Simulation summary

PET-MAD-S 1.6+D3(BJ) (machine-learned potential) predicts that As3In6PSb2 (Pmm2, No. 25) has a Debye temperature from elastic constants of 225.2 K.
r2SCAN predicts that CsCl-type CsBr (Pm-3m) has a volume per atom of 40.5 A^3/atom.